Simulation summary

1. MgCdHg4Te6 (P3m1): MN15 theoretical lowest direct bandgap 1.269 eV
2. CdZnGe2Sb4 (I-4): r²SCAN lowest Γ-point phonon frequency excluding acoustic modes (imaginary reported as negative) 44.55 cm^-1
3. orthorhombic MgSb$_{2}$Sr$_{2}$ (Cmc2$_{1}$), uniaxial strain ε = -1.6% along [001]: r²SCAN lowest Γ-point phonon frequency excluding acoustic modes (imaginary reported as negative) 61.44 cm^-1
4. triclinic Al$_{2}$CuSeTe$_{3}$ (P1): MACE-MPA-0 (machine-learned potential) (remark: without LO-TO splitting) highest phonon wavenumber at q = 0 (without LO–TO splitting) 315 cm^-1